Simulation summary

Al_Hf in a stack of (010)-oriented m-HfO$_2$ between (001)-oriented TiN electrodes with an O excess of 7.5 nm⁻², 8.5 angstrom from the electrode's outer atomic plane at interface no. 1, inside monoclinic HfO$_2$, bonding partners 7 O, 9.4×10¹³ per square centimetre
functional: LAK
remark: one site in one model
charge state q(E$_F$ = E$_F$,electrode): -1 e
ΔN$_{Bader}$ of the electrode due to the defect (positive for electrons gained): -0.36
QTAIM atomic charge of Al: 2.60 e